Simulation summary

LAK on r2SCAN geometries predicts that an In atom (bonded to 5 O and 1 H; to 6 O without the defect; 2.30 Å from the defect) at an O vacancy holding two H (charge +2; as one H on metal and a hydroxyl; the missing O was bonded to 3 In and 1 Zn; nearest metals Zn at 1.7 Å, In at 2.2 Å, In at 2.3 Å, In at 2.5 Å and Zn at 3.0 Å) in InGaZnO<sub>4</sub> with an amorphous structure (remark: such values missed their lab check, which had only other elements; a learned potential made the glass) has an indium-115 quadrupolar coupling C_Q of 216 MHz. rev-vdW-DF2 predicts that the reaction SiF2* → SiF* + F* on Mo(110) precovered with 14.3 Si per nm² (1.12 nm² cell) (remark: not checked against measurements) has a reaction energy at infinite separation of the adsorbed species of 0.09 eV. RPBE on r2SCAN+rVV10 geometries predicts that one Li atom on free-standing monolayer 1T-PtSe2 with one Se vacancy in the upper face (remark: the same calculation in r2SCAN+rVV10 missed its lab check) has a binding energy at the global-minimum site with respect to the free atom, positive if bound of 2.37 eV, a saddle-point energy for passing through, measured from the free-atom limit of -1.19 eV, an energy change from an adatom on the pristine sheet to the most stable site of -0.66 eV and a ΔE<sub>TS</sub> for passing through the sheet (ref. adatom on pristine sheet) of 0.52 eV. PBE0-D3(BJ)//ωB97X-D3(BJ) gives the gas-phase ion-pair formation e⁻ + TeH(vinyl) → TeH⁻ + C2H3⁺ + e⁻ (remark: not checked against measurements) a thermodynamic threshold (T = 0 K) of 9.29 eV. DFT-LDA predicts that wurtzite GaN with 8.33% Mg and 8.33% Sn on the cation sublattice (σ = 0, single SQS configuration, Ga<sub>40</sub>Mg<sub>4</sub>Sn<sub>4</sub>N<sub>48</sub>) (remark: not checked against measurements) has a piezoelectrically stiffened longitudinal sound velocity along the c axis of 7.75 km/s. r2SCAN-D4//ωB97X-D3(BJ) gives the gas-phase dissociative ionization e⁻ + SiMe3(NH2) → SiMe2(NH2) + CH3⁺ + 2 e⁻ (remark: not checked against measurements) a thermodynamic threshold (T = 0 K) of 13.71 eV. RPBE on rescaled r2SCAN geometries gives F diffusing interstitially in TaSi<sub>2</sub> in P6<sub>2</sub>22 (remark: not checked against measurements) a classical energy barrier to three-dimensional migration (no ZPE) of 0.52 eV and an E<sub>m</sub> for 3D diffusion (incl. r2SCAN ZPE) of 0.50 eV. PBEsol + Kubo-Greenwood gives a random distribution of Si on the Ti sublattice of TiSi<sub>2</sub> in Cmcm (c = 12.1/100 per lattice site, or 36% relative to Ti sites only, static ions, directional average) (remark: not checked against measurements; the lattice partly rebuilt itself on relaxing; not fully relaxed) a residual resistivity ρ<sub>0</sub> of 143 μΩ cm and a specific residual resistivity of the defects ρ<sub>0</sub>/c of 12 μΩ cm per % of sites.